Calculated properties

When Mn3Fe3Ge2 (No. 187) is calculated with DFT-r2SCAN, the ratio of absorption cross-section to particle volume for a small sphere suspended in water at wavelengths of 400 to 700 nm is 15 μm²/μm³ and the ratio of absorption cross-section to particle volume for a small sphere suspended in water at wavelengths of 700 to 1350 nm is 4.8 μm²/μm³.

When Sc2Sn (P63/mmc) is calculated with DFT-r2SCAN, the ratio of absorption cross-section to particle volume for a small sphere suspended in water at wavelengths of 400 to 700 nm is 15 μm²/μm³ and the ratio of absorption cross-section to particle volume for a small sphere suspended in water at wavelengths of 700 to 1350 nm is 5.5 μm²/μm³.

When BaNi2Ir (No. 166) is calculated with DFT-r2SCAN, the ratio of absorption cross-section to particle volume for a small sphere suspended in water at wavelengths of 400 to 700 nm is 13 μm²/μm³ and the ratio of absorption cross-section to particle volume for a small sphere suspended in water at wavelengths of 700 to 1350 nm is 2.9 μm²/μm³.

We ran DFT-r2SCAN on Ti3PSe3 (I4132) and found that its ratio of absorption cross-section to particle volume for a small sphere suspended in water at wavelengths of 400 to 700 nm is 17 μm²/μm³ and its ratio of absorption cross-section to particle volume for a small sphere suspended in water at wavelengths of 700 to 1350 nm is 6.6 μm²/μm³.

When ZrAgIn (No. 187) is calculated with DFT-r2SCAN, the ratio of absorption cross-section to particle volume for a small sphere suspended in water at wavelengths of 400 to 700 nm is 17 μm²/μm³ and the ratio of absorption cross-section to particle volume for a small sphere suspended in water at wavelengths of 700 to 1350 nm is 4.2 μm²/μm³.

When Zr6Pt7Al16 (No. 225) is calculated with DFT-r2SCAN, the ratio of absorption cross-section to particle volume for a small sphere suspended in water at wavelengths of 400 to 700 nm is 11 μm²/μm³ and the ratio of absorption cross-section to particle volume for a small sphere suspended in water at wavelengths of 700 to 1350 nm is 5.0 μm²/μm³.

When SrAu6Ge (No. 166) is calculated with DFT-r2SCAN, the ratio of absorption cross-section to particle volume for a small sphere suspended in water at wavelengths of 400 to 700 nm is 18 μm²/μm³ and the ratio of absorption cross-section to particle volume for a small sphere suspended in water at wavelengths of 700 to 1350 nm is 4.2 μm²/μm³.

When Mg2CuAg (No. 123) is calculated with DFT-r2SCAN, the ratio of absorption cross-section to particle volume for a small sphere suspended in water at wavelengths of 400 to 700 nm is 12 μm²/μm³ and the ratio of absorption cross-section to particle volume for a small sphere suspended in water at wavelengths of 700 to 1350 nm is 3.1 μm²/μm³.

When TiMn4Sn (No. 216) is calculated with DFT-r2SCAN, the ratio of absorption cross-section to particle volume for a small sphere suspended in water at wavelengths of 400 to 700 nm is 13 μm²/μm³ and the ratio of absorption cross-section to particle volume for a small sphere suspended in water at wavelengths of 700 to 1350 nm is 3.3 μm²/μm³.

When NbNi12Sn3 (No. 123) is calculated with DFT-r2SCAN, the ratio of absorption cross-section to particle volume for a small sphere suspended in water at wavelengths of 400 to 700 nm is 15 μm²/μm³ and the ratio of absorption cross-section to particle volume for a small sphere suspended in water at wavelengths of 700 to 1350 nm is 2.9 μm²/μm³.

We ran DFT-r2SCAN on Y6InP2S3 (No. 12) and found that its ratio of absorption cross-section to particle volume for a small sphere suspended in water at wavelengths of 400 to 700 nm is 21 μm²/μm³ and its ratio of absorption cross-section to particle volume for a small sphere suspended in water at wavelengths of 700 to 1350 nm is 11 μm²/μm³.

We ran DFT-r2SCAN on Au7Sb3 (No. 71) and found that its ratio of absorption cross-section to particle volume for a small sphere suspended in water at wavelengths of 400 to 700 nm is 10 μm²/μm³ and its ratio of absorption cross-section to particle volume for a small sphere suspended in water at wavelengths of 700 to 1350 nm is 1.9 μm²/μm³.